Calculated properties

Compound; Symmetry; Theory; Result
CuP10; P-1, triclinic; r²SCAN with spin–orbit coupling; "spin-splitting energy ΔE (VB) 0.00 meV; valence-band spin-splitting constant 0.00 eV Å; spin splitting of the conduction band 0.00 meV; conduction-band spin-splitting coefficient α 0.00 eV Å"
Li3PaSn2Te6; C2/m; r²SCAN+rVV10; "average Bader volume per Li atom 4.4 Å3; average Bader volume per Pa atom 22.3 Å3; average Bader volume per Sn atom 24.7 Å3; average Bader volume per Te atom 44.0 Å3"
Zr6FeZn5; Immm; r2SCAN; K0 112 GPa
PbH2F6; C2/c, monoclinic; r²SCAN+rVV10 shifted to the HSE06 gap; "energy at which direct absorption first reaches 1 per micrometre 4.38 eV; computed absorption onset energy minus bandgap 0.03 eV; energy at which direct absorption first reaches 10 per micrometre 4.82 eV; direct optical absorption coefficient α at λ = 589 nm 0.00 per μm; photovoltaic efficiency limit of a 0.5 μm film from direct optical transitions 0.0 %"